Computed values

cubic SnGeSe$_2$ in No. 227 was studied in DFT-PBEsol, where its energy relative to the R$\bar{3}$m ordering equals 0.093 meV atom⁻¹.
rhombohedral Sc$_2$AsSb in No. 166 (50% unlike-species pairs, P2/m ordering) was studied in MACE-MPA-0 (machine-learned potential), where its energy relative to the R$\bar{3}$m ordering equals 0.000 meV atom⁻¹.
orthorhombic Ba$_2$PdS (barium palladium sulfide) in No. 74 was studied in DFT-HSE06, where its energy relative to the R$\bar{3}$m ordering equals -4.877 meV atom⁻¹.
Within PET-OMat-S (machine-learned potential), tetragonal La$_2$SbSe in No. 123 is found to have an energy relative to the R$\bar{3}$m ordering of 17.40 meV atom⁻¹.
tetragonal Sr$_2$BiI (strontium bismuth iodide) in No. 123 (67% unlike-species pairs, P2/m ordering) was studied in DFT-r2SCAN, where its energy relative to the R$\bar{3}$m ordering equals 59.62 meV atom⁻¹.
SrScS2 in Imma (C2/m order) was studied in AM05 (remark: doubtful: it includes the strain energy of another functional's geometry), where its energy relative to the R$\bar{3}$m ordering equals 75.95 meV atom⁻¹.
Within OFR2, monoclinic Zr$_3$TaSe$_8$ (zirconium tantalum selenide) in No. 10 (remark: doubtful: it includes the strain energy of another functional's geometry) is found to have an energy relative to the R$\bar{3}$m ordering of 4.483 meV atom⁻¹.
rhombohedral PbMgSSe in No. 160 (50% unlike-species pairs, R3m ordering) was studied in DFT-r2SCAN, where its energy relative to the R$\bar{3}$m ordering equals -5.442 meV atom⁻¹.
Within DFT-r2SCAN, rhombohedral CdSn$_3$Se$_4$ (cadmium tin selenide) in No. 166 (12% unlike-species pairs, R3m ordering) is found to have an energy relative to the R$\bar{3}$m ordering of -5.398 meV atom⁻¹.
Within DFT-HSE06, monoclinic IrCo$_2$PdGa$_4$ intermetallic in No. 12 (C2/m ordering) (remark: doubtful: it includes the strain energy of another functional's geometry) is found to have an energy relative to the R$\bar{3}$m ordering of 0.847 meV atom⁻¹.
Within HSE12s, monoclinic La$_4$AgZn$_2$Al intermetallic in No. 5 (remark: doubtful: it includes the strain energy of another functional's geometry) is found to have an energy relative to the R$\bar{3}$m ordering of -1.609 meV atom⁻¹.
Within DFT (LDA), Au2SnSb in P4/mmm (remark: doubtful: it includes the strain energy of another functional's geometry) is found to have an energy relative to the R$\bar{3}$m ordering of 1.856 meV atom⁻¹.